{"compound": "amorphous InGaZnO4", "system": "O vacancy (charge +1; the missing O was bonded to 1 In, 1 Ga and 2 Zn; nearest metals Ga at 1.9 Å, Zn at 2.2 Å, Zn at 2.3 Å, In at 2.4 Å and Zn at 3.3 Å)", "method": "HSE06", "remark": "not checked against measurements; a learned potential made the glass; it may ionize in a larger cell", "Eq − ½(E_(q−1) + E_(q+1)) (> 0: charge state q never stable) [eV]": 0.90}